| formula | case | functional | remark | result |
|---|---|---|---|---|
| gaseous Ru(C6H6)(cod) | name: (benzene)(1,5-cyclooctadiene)ruthenium | binary-encounter-Bethe (BEB) theory on G0W0 levels//ωB97X-D3(BJ) | not checked against measurements | total electron-impact ionization cross section at 50 eV 44.5 Å²; total electron-impact ionization cross section at 70 eV 46.1 Å²; total electron-impact ionization cross section at 100 eV 44.3 Å²; total electron-impact ionization cross section at 200 eV 34.6 Å²; total electron-impact ionization cross section at 500 eV 20.1 Å²; total electron-impact ionization cross section at 1000 eV 12.1 Å² |
| diffusion of the pair of substitutional Cu and a vacancy on Si sites along the Σ11 (113)[1-10] symmetric tilt grain boundary in fluorite CoSi2 | - | GGA-PBEsol | not checked against measurements; a path might leave an antisite behind; a lower path may exist | migration barrier along [1-10] 1.90 eV; migration barrier along the easiest direction, referenced to bulk 0.27 eV; migration barrier in the easiest direction minus the bulk's, plus the segregation energy -2.73 eV |
| reaction Rh(Cp)* → Rh(cyclo[CCHCHCHCH])* + H* on Al/Rh-terminated RhAl(110) precovered with 2.0 Al(CH3) per nm² | 1.01 nm² of surface per periodic cell | harmonic transition-state theory on rev-vdW-DF2 | this method missed its lab check on clean surfaces' barriers | decadic logarithm of the forward rate coefficient in s⁻¹ at 200 °C 2.4; decadic logarithm of the forward rate coefficient in s⁻¹ at 300 °C 4.3; decadic logarithm of the forward rate coefficient in s⁻¹ at 400 °C 5.5 |
| antipolar orthorhombic (Pbca) Hf0.5Zr0.5O2 with Ba on 3.12% of the cation sites and compensating vacancies on 1.56% of the O sites | clamped to the polar phase's (111) plane at +3% biaxial strain, in its own lowest orientation, one quasi-random Zr16Hf15BaO63 cell | r2SCAN+rVV10 | - | ECN of Ba 7.7; d_mean(Ba), bond length 2.649 Å; ECN of Hf 6.6; d_mean(Hf), bond length 2.144 Å; ECN of Zr 6.5; d_mean(Zr), bond length 2.162 Å |
| amorphous indium gallium zinc oxide with an atomic ratio of In:Ga:Zn = 2:1:2 | In atom (bonded to 5 O at 2.08 to 2.19 Å), pristine, quenched model 6 | r2SCAN with semicore states | such values missed their lab check, which had only other elements; a learned potential made the glass | ¹¹⁵In nuclear quadrupole coupling constant (C_Q) -60 MHz |
| interstitial H near the interface of Al2O3 on Si(001) | 0.1 Å into the Si from interface 1, the upper (001) face of Si against Al2O3, bonded to 1 O at charge +1, bonded to 1 Si at charge -1 | HSE | one site in one model; this method missed its lab check; includes rebonding | unrelaxed charge transition level (0 → -1, initial-state geometry) with respect to the valence band top of Si 1.35 eV; Franck-Condon shift in the final state of the 0 → -1 charge transition 0.71 eV; offset ΔQ of the potential energy minima in the configuration coordinate diagram, 0/-1 7.1 amu^½ Å |
| polar orthorhombic (Pca21) ZrO2 with Zn on 6.25% of the cation sites and Mo on 6.25% of the cation sites | no applied stress, one quasirandom Zr28Zn2Mo2O64 supercell, single-domain homogeneous reversal by way of the T phase (P4_2/nmc) | r2SCAN+rVV10 | the tetragonal structure is distorted | mean anion travel with respect to the cation sublattice 0.547 Å; effective charge of an anion over its travel -2.00 e |
| distorted cubic TaN(100) without adsorbates | surface Ta atom (bonded to 5 N, and to N of the adsorbate; 0.6 Å below the adsorbate-free surface's top heavy atom; one of 2 alike) beside intact adsorbed SiH2(NEt2)2, coverage = 0.65/nm2 | PBEsol ΔSCF on r2SCAN+rVV10 geometries | its lab check passed, but had no case like this; the thin slab distorts; the surface is metastable, as it has a lower form; the slab is probably too thin, so it may be 0.4 eV off | ΔEB(Ta 4f7/2) relative to the substrate line -0.22 eV |